Simulation summary

amorphous InGaZnO4, Ga atom (bonded to 4 O; 2.47 Å from the defect) at an O vacancy holding two H (charge +2; as one H on metal and a hydroxyl; the missing O was bonded to 1 In, 1 Ga and 1 Zn; nearest metals Zn at 1.9 Å, Ga at 2.0 Å, In at 2.5 Å, Ga at 2.7 Å and Ga at 3.1 Å); r²SCAN (remark: not checked against measurements; a learned potential made the glass; without the cell's charged background, about 0.2 eV higher per unit of positive charge; with the core hole its sign may differ); initial-state chemical shift of the Ga 1s binding energy from its mean in the defect-free film 0.27 eV; initial-state gallium 1s core-electron binding energy minus that of the same atom without the defect 0.20 eV
(101) surface of α-cristobalite SiO2 with 4.9 Q³ silanols/nm², band of the Si-O stretch of OH bonded to Si (mixed with the motion of the slab's own bonds; one mode per cell) at the reacting site after the step O-HfCl3* + N2H4 → O-HfCl2(NHNH2)* + HCl (earlier: HfCl4 binds at O-H and loses Cl as HCl), cell area 1.6 nm²; rev-vdW-DF2 (remark: the product may have lower forms); average length of the bonds undergoing the stretching vibration 1.628 angstrom